First-principles data

r2SCAN+rVV10 run on bare Ir(111), surface Ir atom (bonded to 9 Ir, and to Si of the adsorbate; 0.1 Å above the adsorbate-free surface's top heavy atom; one of 2 alike) beside intact adsorbed SiF2, coverage 0.98 per nm² finished: smallest bond length d(Ir–Ir) = 2.67 Å, max. Ir-Ir bond distance = 2.80 Å, interatomic distance of the Ir-Si bond (substrate to adsorbate) = 2.33 Å